{"compound": "Pt2CdGa", "space_group": "P4/mmm", "method": "r2SCAN, from the optical spectrum", "intraband plasma frequency [eV]": 7.04}
{"compound": "PdTeSe", "space_group": "P-3m1, #164", "method": "r2SCAN+rVV10, from the optical spectrum", "intraband plasma frequency [eV]": 5.17}
{"compound": "LiSn2", "space_group": "P4/mmm, #123", "method": "r2SCAN, from the optical spectrum", "intraband plasma frequency [eV]": 8.65}
{"compound": "NbAsS", "space_group": "Immm, #71", "method": "r2SCAN, from the optical spectrum", "intraband plasma frequency [eV]": 3.36}
{"compound": "BiSb2Te", "space_group": "R-3m, #166", "method": "r2SCAN, from the optical spectrum", "intraband plasma frequency [eV]": 10.42}
{"compound": "ThHfZr2N4", "space_group": "R3m", "method": "r2SCAN+rVV10, from the optical spectrum", "intraband plasma frequency [eV]": 5.59}
{"compound": "Pd5HgSe", "space_group": "P4/mmm", "system": "wavelength: 633, thickness: 10", "method": "PBEsol, from the optical spectrum", "intraband plasma frequency [eV]": 3.01}
{"compound": "MgRh4Ir4", "space_group": "P-3m1, #164", "method": "r2SCAN, from the optical spectrum", "intraband plasma frequency [eV]": 5.28}
{"compound": "ScRuB2", "space_group": "Pnma, #62", "system": "wavelength: 633, thickness: 10", "method": "r2SCAN, from the optical spectrum", "intraband plasma frequency [eV]": 2.09}
{"compound": "LiGaAl", "space_group": "Cmcm", "system": "wavelength: 286, thickness: 10", "method": "PBE, from the optical spectrum", "intraband plasma frequency [eV]": 7.23}
{"compound": "Mg5HgGa3Al", "space_group": "P4mm, #99", "method": "r2SCAN, from the optical spectrum", "intraband plasma frequency [eV]": 8.52}
{"compound": "Lu2Rh3Pt", "space_group": "R-3m", "system": "wavelength: 633, thickness: 10", "method": "PBEsol, from the optical spectrum", "intraband plasma frequency [eV]": 3.84}
{"compound": "Ni5Te4", "space_group": "Pmm2, #25", "system": "wavelength: 633, thickness: 10", "method": "r2SCAN, from the optical spectrum", "intraband plasma frequency [eV]": 2.96}
{"compound": "CaHf2Se4", "space_group": "P2/m, #10", "method": "r2SCAN+rVV10, from the optical spectrum", "intraband plasma frequency [eV]": 4.02}
{"compound": "HfCuSiP", "space_group": "P4/nmm, #129", "system": "wavelength: 633, thickness: 10", "method": "r2SCAN, from the optical spectrum", "intraband plasma frequency [eV]": 3.48}
{"compound": "BiSb", "space_group": "Amm2, #38", "method": "r2SCAN, from the optical spectrum", "intraband plasma frequency [eV]": 7.17}
{"compound": "Ca2YS3", "space_group": "C2/m", "method": "r2SCAN, from the optical spectrum", "intraband plasma frequency [eV]": 3.99}
{"compound": "LiZnGa", "space_group": "Pnma, #62", "method": "r2SCAN, from the optical spectrum", "intraband plasma frequency [eV]": 5.92}
{"compound": "InNbS2", "space_group": "P-6m2, #187", "method": "r2SCAN+rVV10, from the optical spectrum", "intraband plasma frequency [eV]": 2.90}
{"compound": "Mg8PdHg", "space_group": "P4/mmm", "method": "r2SCAN, from the optical spectrum", "intraband plasma frequency [eV]": 6.47}
{"compound": "Li2Y2S3", "space_group": "R-3m, #166", "method": "r2SCAN+rVV10, from the optical spectrum", "intraband plasma frequency [eV]": 3.14}
{"compound": "CaY2Zn4Ge2", "space_group": "P-3m1, #164", "method": "r2SCAN, from the optical spectrum", "intraband plasma frequency [eV]": 3.39}
{"compound": "β1-NiZn", "system": "wavelength: 633, thickness: 10", "method": "r2SCAN, from the optical spectrum", "intraband plasma frequency [eV]": 6.21}
{"compound": "Cu2BeZn", "space_group": "Fm-3m, #225", "method": "r2SCAN, from the optical spectrum", "intraband plasma frequency [eV]": 9.62}